Simulation summary

## gallium mononitride, pair made of As replacing N and B replacing Ga (AsN–BGa), charge +2, C1 symmetry, local vibrational mode: the 6th highest of 8, in a phonon gap
r²SCAN results
share of the mode's kinetic energy (on an N 1.55 Å from the defect's B): 0.37
share of the mode's kinetic energy (on the defect's B): 0.19
share of the mode's kinetic energy (on an N 1.53 Å from the defect's B): 0.19
share of the mode's kinetic energy (on an N 1.54 Å from the defect's B): 0.07